HSE06 predicts that trigonal ordered BaAl1.5Ga0.5O4 (P3) has a formation energy of -2.9 eV per atom.
PBEsol predicts that monoclinic CuAl2S3I (Cm) (uniaxially strained by +3% along [100]) has an energy relative to the unstrained cell of 4.511 meV/atom and a uniaxial stress, positive in tension of 2.197 GPa.